Simulation summary

Calculations on GaAl3As4 (No. 160) with PBEsol yield a lattice constant a of 4.015 Å and a lattice constant c of 39.31 Å.

With r²SCAN, we obtain for an AlBP2(0 1 0) slab (No. 8) (5.0 Å film) (remark: doubtful: it includes the strain energy of another functional's geometry) a surface energy of 1.05 J/m².

With HSE06@PBE, we obtain for InAl2P3 (Imm2) a theoretical band gap of 2.22 eV.

With WC, we obtain for the (110) surface of zinc-blende SiGe (F-43m) (5.9 Å film, hydrogen-capped) an electron affinity of 3.24 eV.

With MACE-MPA-0 (machine-learned potential), we obtain for Zn3CdTe4 (No. 215) a volume of 31.5 Å³ per atom.

With HSE06+D3(BJ), we obtain for the Ga_Zn defect (site 3 of 3) in CdZn3O4 (No. 156) (under +0.75% of biaxial strain in the (0001) plane, 16.7% Ga) (remark: doubtful: differences from other cells or methods may come from unequal k-meshes, smearings or other settings) a net spin moment of the cell of 0.280 μB and a largest spin moment on one atom of 0.056 μB.

Calculations on Zr2TaRuO8 (Imm2) with SevenNet-0 (machine-learned potential) (remark: doubtful: the cell and its end members may not have kept one structure) yield an energy of mixing from ZrRuO4 and ZrTaO4 in the I41md structure of -100.1 meV/atom.

With PBEsol, we obtain for a Cd5Se2Te3(1 0 0) slab (No. 119) (6.7 Å film) a mean distance to the nearest neighbour of 2.671 Å, a distance between the film's outermost nuclei of 5.012 Å and a shortest distance between two atoms of 2.598 Å.

Calculations on the Ga_La^{0} defect in LaGaO3 (lanthanum gallate) (No. 74) (30-atom cell) with optB88-vdW yield a theoretical widest gap near the Fermi level of 2.593 eV and a theoretical gap between filled and empty levels of 2.593 eV. Experiment gives undoped LaGaO3 (orthorhombic perovskite, Pnma) a band gap of 4.4 eV.

With LDA, we obtain for a film, in (100) orientation, of NbV (about 8 Å thick, with W for the outermost V) (remark: doubtful) a density of states within about 0.2 eV of the Fermi level of 1.203 states/eV per atom.

Calculations on the V_C^{0} defect in zeta-Fe2N-type tungsten semicarbide (24-atom cell, W-rich) with PET-OMAD-S (machine-learned potential) yield a formation energy of 0.59 eV.

Calculations on the V_Sn^{0} defect in La5Sn3 (No. 193) (32-atom cell) with PBEsol yield a density of states within about 0.4 eV of the Fermi level of 1.187 states/eV per atom.